Formula  Symmetry  Theory  Cell volume per atom [Å^3/atom]
In3PH2Te3  P1  DFT-r2SCAN  31.1